Simulation summary

| compound | case | theory | remark | log10 of the uptake rate on Mo(110) over that on H-terminated SiC (250 °C) |
|---|---|---|---|---|
| bare Mo(110) versus 4H-SiC(0001), with one H on each top Si atom | initial uptake of MoO2Cl2 with no inhibitor, precursor at 10 Pa | transition-state theory on r2SCAN+rVV10 (no better than guessing on published processes) | this method missed its lab check on sticking probabilities; first steps on ideal surfaces, not a film's selectivity; this approach missed its lab check on selectivity; uptake on Mo(110) may be too high | 13.3 |